crystal	space group	case	functional	remark	result
Sc-substituted polar orthorhombic Hf0.75Zr0.25O2 with Sc on 12.5% of cation sites and 3.12% of the O sites vacant to compensate it	-	zero pressure, one Hf21Zr7Sc4O62 SQS	r2SCAN+rVV10	not checked against measurements	bulk modulus K (VRH) 216 GPa; G_VRH 92 GPa
HZO	No. 7	N_O-Sr_Hf associate, chemically ordered alloy, most stable configuration at every charge state	DFT (r2SCAN)	not checked against measurements	relaxation volume for q = +2, EF at the VBM 18.0 Å3; relaxation volume for q = +2, EF at the CBM 22.1 Å3
c-silicon	-	B_Si-Ni_i associate, charge 0, spin 1/2, about Cs symmetry, nucleus: Si with 4 Si at 2.35 to 2.37 Å, 4.68 Å from the atom with the most spin	hybrid DFT (HSE06)	-	local spin population from Voronoi analysis 0.015 electrons; atomic s spin population ρs (PAW sphere) 0.001 electrons; p-projected spin magnetization within the atom's PAW sphere 0.006 electrons
clean Ge(001)-2×1	-	reaction SiH2Cl2(g) → SiHCl2* + H* (dissociative adsorption; SiHCl2 goes to the Ge atom and H to the Ga atom) at the two atoms of one dimer (bare Ge and bare Ga), 2.56 nm² cell	transition-state theory on rev-vdW-DF2//r2SCAN+rVV10	r2SCAN+rVV10 missed its lab check on barriers; a lower path may exist	log10 of the reaction rate per free site in s⁻¹ from the gas at 1 Torr and 300 °C -2.1; log10 of the reaction rate per free site in s⁻¹ from the gas at 1 Torr and 400 °C -1.6; log10 of the reaction rate per free site in s⁻¹ from the gas at 1 Torr and 500 °C -1.2; base-10 logarithm of the rate constant (s⁻¹) at 300 °C, with the adsorbed state as the initial state 5.2; base-10 logarithm of the rate constant (s⁻¹) at 400 °C, with the adsorbed state as the initial state 6.2; base-10 logarithm of the rate constant (s⁻¹) at 500 °C, with the adsorbed state as the initial state 7.0
P2O5-SiO2 glass with an atomic ratio Si:P of 8:1 (model composition Si32P4O74)	-	reaction P=O + H2 → P(H)-OH of one molecule with one P=O bond, site: 1.45 Å P=O bond selected for low product energy, P coordinated by 4 O, the double-bond O by 1 P	r2SCAN on r2SCAN+rVV10 geometries	not checked against measurements; the glass is a bond-switching model	relative energy ΔE of the reactant complex (free gas + empty glass = 0) -0.01 eV
hydroxylated anatase TiO2(001) (4.7 nm⁻² terminal OH) with 4.7 nm⁻² adsorbed HF	-	removal of one surface atom as H2O(g), cell area 1.28 nm²	r2SCAN+rVV10	not checked against measurements; a rebuilt layer, which a real surface needn't reach; an upper bound	energy cost of removal at the easiest site found, with any ligands abstracted from the surface 0.89 eV
a-InGaZnO4 (cooling rate 3 K/ps)	-	In atom (neighbours O at 2.05, 2.08, 2.09, 2.26 and 2.45 Å; nearest metal Zn at 2.92 Å; 6.3 Å from the defect) at an O vacancy holding one H (charge 0; as H on metal; the missing O was bonded to 2 In and 1 Ga; nearest metals Ga at 1.7 Å, In at 2.0 Å, In at 2.4 Å, Ga at 3.3 Å and Zn at 3.4 Å)	HSE06 on r2SCAN geometries	a learned potential made the glass; it may ionize in a larger cell; this form is never the stable one in HSE06	s contribution to the local spin moment in the PAW sphere 0.009 electrons; p-projected spin density integrated over the atomic PAW sphere 0.004 electrons; d-projected spin population within the atomic PAW sphere 0.001 electrons
homogeneous gas-phase protolytic reaction between Al(CH3)2Cl and PH3 producing Al(CH3)(PH2)Cl and CH4	-	-	ωB97M-V//ωB97X-D3(BJ)	-	ΔrH(298 K) -40.2 kJ mol⁻¹; reaction Gibbs energy ΔrG at 100 °C and 1 bar -38.3 kJ mol⁻¹; reaction Gibbs energy ΔrG at 200 °C and 1 bar -38.0 kJ mol⁻¹; reaction Gibbs energy ΔrG at 300 °C and 1 bar -37.7 kJ mol⁻¹; reaction Gibbs energy ΔrG at 400 °C and 1 bar -37.4 kJ mol⁻¹
amorphous In-Ga-Zn-O (In:Ga:Zn = 5:1:6)	-	Zn atom (bonded to 4 O; 3.38 Å from the defect) at an O vacancy holding one H (charge -1; as H on metal; the missing O was bonded to 3 In and 1 Ga; nearest metals In at 2.2 Å, In at 2.6 Å, Ga at 2.7 Å, In at 2.8 Å and In at 3.3 Å)	LAK on r2SCAN geometries	such values missed their lab check; a learned potential made the glass; it may ionize in a larger cell; metals trap two of the electrons, and in HSE06 such forms are almost never as stable as charge +1	electric quadrupole interaction constant C_Q(⁶⁷Zn) 18.8 MHz
an antiparallel bilayer of CdCl2 on ZrSe2 in AbC CbA stacking	-	sites lettered from the bottom, anions in capitals, strained to a common lattice	rev-vdW-DF2	not checked against measurements	electrostatic potential difference (vacuum above minus vacuum below) 85.7 mV
indium(III) phosphide	No. 216	substitutional Bi on the P site at the P-core 30° Shockley partial, Burgers vector 1/6⟨112⟩, line along ⟨110⟩, glide plane (111), core structure: glide set, with its core atoms paired along the line, one defect per 16.7 Å of line	DFT (r2SCAN)	-	nearest-neighbor distance of Bi at the dislocation core, charge state 0 2.83 angstrom; Loewdin partial charge of the bismuth atom at the dislocation core, for overall defect charge 0 -0.05 e; lowest-energy site to core center distance (q = 0) 3.6 angstrom; percentage excess in Voronoi volume, in the pristine core, at its preferred site in charge state 0 5.9 %
α-cristobalite SiO2(101) with single silanols (one OH per surface Si) at 4.9 per nm²	-	reaction O-SbCl2* + H2O + H2O → O-SbCl(OH)* + HCl + H2O (co-reactant's ligand exchange; following O-H* + SbCl3 → O-SbCl2* + HCl; the grafted Sb is bonded to one O of the surface), surface supercell of 1.63 nm²	transition-state theory on rev-vdW-DF2//r2SCAN+rVV10	r2SCAN+rVV10 missed its lab check on barriers; the products lie above the transition state; the saddle may be that of another motion	base-10 logarithm of the rate constant (s⁻¹) at 100 °C, with the adsorbed state as the initial state 4.2; base-10 logarithm of the rate constant (s⁻¹) at 200 °C, with the adsorbed state as the initial state 5.7; base-10 logarithm of the rate constant (s⁻¹) at 300 °C, with the adsorbed state as the initial state 6.7; base-10 logarithm of the rate constant (s⁻¹) at 400 °C, with the adsorbed state as the initial state 7.4
corundum (aluminum oxide)	-	F_O-Y_Al associate, charge +1, atom: O with 3 Al at 1.84 to 1.94 Å and 1 Y at 2.28 Å, 2.3 Å from the defect	r2SCAN ΔSCF	such values missed their lab check	O 1s binding energy shift with respect to the pristine bulk 0.17 eV; O 1s initial-state CLS vs. defect-free bulk 0.32 eV; final-state contribution to the O 1s core-level shift relative to the perfect crystal -0.15 eV
zinc-blende cadmium telluride	No. 216	F_Te, net magnetization 1 μB (q = 0), 0 μB (q = -1)	DD-r2SCAN	one charge is never the lowest (negative U); it has rearranged away from the named sites; one vibration describes it poorly; such values missed their lab check	Huang–Rhys factor in charge state 0, starting from the geometry of charge state -1 76; effective phonon energy ħΩ in charge state 0, along the 0/-1 configuration coordinate 7 meV; Huang–Rhys factor in charge state -1, starting from the geometry of charge state 0 58; effective phonon energy ħΩ in charge state -1, along the 0/-1 configuration coordinate 12 meV; photoluminescence linewidth at 0 K for recombination of a valence-band hole with the defect in charge state -1 0.14 eV
amorphous Ga-Zn mixed oxide with a molar Ga-to-Zn ratio of 1:1	-	Zn atom (bonded to 4 O; 3.80 Å from the defect) at an O vacancy (charge +2; the missing O was bonded to 1 Ga and 2 Zn; nearest metals Zn at 1.9 Å, Ga at 2.4 Å, Zn at 2.4 Å, Ga at 2.7 Å and Zn at 2.8 Å)	HSE06 on r2SCAN geometries	such values missed their lab check; a learned potential made the glass	electric quadrupole interaction constant C_Q(⁶⁷Zn) 23.3 MHz
bare hexagonal La2O3(0001)	-	surface O atom (bonded to 4 La; 0.8 Å below the adsorbate-free surface's top heavy atom; one of 2 alike) beside reacted NF3 (split into NO (with O from the slab, on La and O) and 3 × F (on La)), coverage 0.83 per nm²	PBEsol ΔSCF on r2SCAN+rVV10 geometries	its lab check passed, but had no case like this; other products may be lower; a little less sure, as it converged slowly	O 1s binding energy (referenced to the vacuum level of the adsorbate-free surface, calibrated to one measured line) 533.40 eV
formation of [SrBr(H2O)6]⁺ from [Sr(H2O)9]²⁺ and Br⁻ in aqueous solution with release of 3 H2O	-	-	PBE0-D3(BJ)/SMD//B3LYP-D4 with no outer waters	the same calculation in ωB97M-V/SMD missed its lab check; the method's mean absolute error on like measurements is 10.0 log units	log K for binding at 25 °C 3.7
the reaction Mo((CH3)3CN)2(N(CH3)2)2* → Mo((CH3)3CN)(N(CH3)2)2* + (CH3)3CN* on Mo(110) precovered with 11.4 Si per nm²	-	1.75 nm² cell	harmonic transition-state theory on r2SCAN+rVV10//rev-vdW-DF2	the same calculation in rev-vdW-DF2 missed its lab check on clean surfaces' barriers; the surface itself rearranges; may be too fast, as any rise to the separated fragments isn't counted	decadic logarithm of the forward rate coefficient in s⁻¹ at 200 °C 3.7; decadic logarithm of the forward rate coefficient in s⁻¹ at 300 °C 5.4; decadic logarithm of the forward rate coefficient in s⁻¹ at 400 °C 6.6; log10 of the reactive sticking coefficient at 300 °C 0.0
W(110), with half a layer of O in threefold hollows (2×1)	-	surface W atom (bonded to 2 H, O and 10 W; 1.2 Å below the adsorbate-free surface's top heavy atom) beside the adsorbed product of the step H2 → H* + H* (H2 dissociates at a bond to H), coverage 0.88 per nm²	r2SCAN on r2SCAN+rVV10 geometries	the product may have lower forms	ground-state Bader charge of W 0.65 e; Bader charge on W in the core-hole state, including the charge of the hole 0.09 e
an extra Na atom in amorphous MoN	-	relaxed from the largest voids, mean over sites	DFT (r2SCAN)	not checked against measurements; a learned potential made the glass; the glass settled further at some sites	E_sol vs. bulk Na 0.13 eV
monoclinic hafnia	-	Si_Hf-W_Hf associate, charge +1, spin 1/2, about C1 symmetry, nucleus: Hf with 7 O at 2.06 to 2.28 Å, 3.43 Å from the atom with the most spin	PBEsol on HSE06 geometries	hardly checked against measurements for such a metal; the isotropic part lacks core polarization	Hf-177 isotropic HFCC 30.4 MHz; ¹⁷⁷Hf anisotropic hyperfine parameter b (A∥ = a + 2b) 0.68 MHz
the reaction TiCpCl3* → Ti(cyclo[CCHCHCHCH])Cl3* + H* on Al-terminated Al3Ti(110) precovered with 2.9 CH3CH(CH2)CH3 per nm²	-	1.4 nm² cell	harmonic transition-state theory on RPBE//rev-vdW-DF2	the layer rearranges into a higher form than its reference, and a lower one may exist; the search may have missed a lower arrangement of the layer; any barrier to entering the layer is left out; may be too fast, as any rise to the separated fragments isn't counted	log₁₀ of the reaction probability per gas-surface collision at 300 °C, without blocking by the layer -29.9
zircon (ZrSiO4)	-	C_i	DD-RSH-CAM	a lower state may be missing; this method missed its lab check	(+4/+2) level relative to the valence band maximum 3.54 eV; (+4/+2) level's depth below the conduction band minimum 4.46 eV; (+2/0) level relative to the valence band maximum 4.35 eV; (+2/0) level's depth below the conduction band minimum 3.64 eV; (0/-1) level relative to the valence band maximum 5.15 eV; (0/-1) level's depth below the conduction band minimum 2.85 eV
additional ruthenium atom in the amorphous WO3 matrix	-	cell average, taking the minimum-energy configuration from each cell	PBEsol on r2SCAN geometries	not checked against measurements; a learned potential made the glass; charge or spin leaves the guest in some cells; inside a band	(+1/0) level relative to the valence band maximum 2.44 eV
WC	P-6m2	WC-type structure, under a constant hydrostatic tension of 2 GPa, in tension along [2-1-10], other stresses relaxed, stress and strain counted from the hydrostatic state	DFT (r2SCAN)	-	tensile stress (true) at 15% extension 58.4 GPa; tensile stress (true) at 17.5% extension 62.7 GPa; tensile stress (true) at 20% extension 65.8 GPa; tensile stress (true) at 22.5% extension 67.7 GPa; tensile stress (true) at 25% extension 67.9 GPa; tensile stress (true) at 27.5% extension 67.7 GPa
O vacancy complexed with NH near the HfO2-Si(001) interface	-	0.3 Å into the amorphous HfO2 from interface 1, the upper (001) face of silicon against HfO2	TASK	one site in one model; one charge is only metastable; the passivant doesn't stay bonded at the defect; its rebonding leaves an atom further out short of a bond; the same calculation in HSE06 missed its lab check	(0/-1) charge transition level above the Si VBM 2.37 eV
InP (F-43m) with 6.25% of the In atoms replaced by Pb (1.2×10²¹ cm⁻³)	-	periodic doping, neutral charge state, lattice vectors held at pristine r2SCAN+rVV10 values, SOC off	DFT (r2SCAN)	not checked against measurements; its carriers are neither clearly free nor bound; the conduction band edge is ill-defined	energy change from undoped to doped crystal for the lowest majority-spin sublevel of the conduction band minimum -0.503 eV; spectral weight of the lowest CBM-derived majority-spin level 62 %; 2nd-lowest majority-spin CBM sublevel shift (doped minus undoped) 0.440 eV; majority-spin spectral weight of the second-lowest split conduction-band-edge level 36 %
BP (F-43m) with Si on 3.12% of the P sites (1.3×10²¹ cm⁻³)	-	periodic array of neutral dopants, at the undoped r2SCAN lattice, no spin-orbit coupling	HSE06 on r2SCAN geometries	this method missed its lab check	theoretical bandgap shift of the undoped host with the same number of holes and a uniform compensating background -0.018 eV; m*_opt (undoped host + jellium, same hole concentration) 0.411 mₑ; unscreened plasma energy of the undoped host at the same hole concentration with a jellium background 2.12 eV
transition structure for formation of W(CH3)4F2 and Al(CH3)2F via gas-phase ligand exchange of W(CH3)3F3 with Al(CH3)3	-	singlet PES, step 2/2	ωB97X-D3(BJ)	-	abs(ν_imag) 96 1/cm; net charge of the first reactant fragment from Hirshfeld population analysis -0.13 e
MgO	Fm-3m	F migration by the vacancy mechanism, path: the lowest for long-range travel, on O's site, paired with a vacancy of O, charge +3	DFT (PBEsol)	the pair may not be bound; not checked against measurements	migration energy 1.52 eV; activation volume for migration (positive when the barrier increases with pressure) 5.9 Å3; strain derivative of the migration barrier for biaxial strain in the (001) plane (tensile positive), minimum over orientations -83 meV/%; rate of change of the diffusion barrier with equibiaxial tensile strain in the (001) plane, highest value over orientations -75 meV/%; lowest (signed) strain coefficient of the migration energy among orientations, under uniaxial tension along [110] -112 meV/%; max. dE_m/dε over orientations (uniaxial stress ∥ [110], tensile ε > 0) 42 meV/%
wurtzite cadmium selenide	-	F_i	r2SCAN+rVV10	-	net atomic charge of F from Bader analysis, defect charge state +1 -0.77 e
amorphous Ga-Zn mixed oxide with a molar Ga-to-Zn ratio of 5:1	-	Ga atom (bonded to 4 O at 1.81 to 1.86 Å) (the higher in coupling of 2 such), quenched structure 5, no defects	HSE06 on r2SCAN geometries	such values missed their lab check; a learned potential made the glass	⁷¹Ga QCC (C_Q) 16.1 MHz